{"compound": "Lu2O2S", "space_group": "P-3m1", "method": "GGA-PBE", "lowest zone-center optical phonon frequency (negative if imaginary) [cm-1]": 101.7, "relative permittivity εr (electronic contribution, averaged over directions)": 5.048, "orientationally averaged refractive index in the long-wavelength limit": 2.247, "birefringence n∥ − n⊥ relative to the optic axis": -0.016}